According to LAK, NaCl-type ScAs has a mean density of states in a window of roughly ±0.4 eV centred on EF of 0.097 states/eV per atom.